Within HSE, a complex of a vanadium dopant on a Si site and the C vacancy in 4H-SiC (P63mc) (4H polytype, charge 0, spin 1/2, on the hexagonal site of C and the hexagonal site of Si, about Cs symmetry, nucleus: Si with 4 C at 1.87 to 1.90 Å, 3.13 Å from the atom with the most spin, mean of 4 alike) (remark: the isotropic part lacks core polarization) is found to have a weakest principal silicon-29 hyperfine coupling of -19.5 MHz, an intermediate-magnitude principal value of the ²⁹Si hyperfine tensor of -19.8 MHz and a ²⁹Si A-tensor eigenvalue of greatest magnitude of -22.6 MHz.

The (Mg_Si–Li_i) defect complex in quartz (SiO2) (P3221) (charge 0, spin 1/2, about C1 symmetry, nucleus: Si with 4 O at 1.60 to 1.63 Å, 3.73 Å from the atom with the most spin) was studied in HSE (remark: the isotropic part lacks core polarization), where its weakest principal silicon-29 hyperfine coupling equals 1.66 MHz, its intermediate-magnitude principal value of the ²⁹Si hyperfine tensor equals 2.63 MHz and its ²⁹Si A-tensor eigenvalue of greatest magnitude equals 2.79 MHz.